Computed values

Formula & Symmetry & Case & Method & Remark & Nuclear quadrupole coupling constant of ⁸⁷Sr [MHz] & Voronoi atomic spin population ρ [electrons] \\
\hline
monoclinic ZrO₂ & - & (Sr(Zr)–F(O)) defect complex, charge 0, spin 1/2, on the O site with 3 Zr at a mean 2.09 Å, about C1 symmetry, nucleus: Sr with 1 F at 2.30 Å and 6 O at 2.32 to 2.48 Å, part of the defect, 2.38 Å from the atom with the most spin & r2SCAN on HSE06 geometries & this charge is never the stable one & -67.1 & 0.017 \\
HfO2 & Pca21 & N on O's site next to Sr on Hf's site, charge 0, spin 1/2, on the O site with 3 Hf at a mean 2.10 Å, about C1 symmetry, nucleus: Sr with 7 O at 2.34 to 2.92 Å and 1 N at 2.71 Å, part of the defect, 2.71 Å from the atom with the most spin & r2SCAN on HSE06 geometries & the electron may be partly the host's own & 85.4 & 0.002 \\
tetragonal SrTiO₃ & - & (Na(Sr)–Na(Sr)) defect complex, charge -1, spin 1/2, about C1 symmetry, nucleus: Sr with 12 O at 2.63 to 2.92 Å, 2.92 Å from the atom with the most spin & r2SCAN on HSE06 geometries & this charge is never the stable one; some of the distortion may be the host's own & 8.27 & -0.003 \\